| Crystal | Case | Theory | Remark | C_Q(⁷¹Ga) [MHz] |
|---|---|---|---|---|
| amorphous In-Ga-Zn oxide (In:Ga:Zn = 1:4:1) | Ga atom (bonded to 4 O; 3.37 Å from the defect) at an O vacancy holding one H (charge -1; as H on metal; the missing O was bonded to 3 Ga; nearest metals Ga at 1.5 Å, Ga at 1.6 Å, Ga at 2.1 Å, Ga at 2.7 Å and Ga at 3.4 Å) | HSE06 on r2SCAN geometries | such values missed their lab check; a learned potential made the glass; metals trap two of the electrons, and in HSE06 such forms are almost never as stable as charge +1 | -18.5 |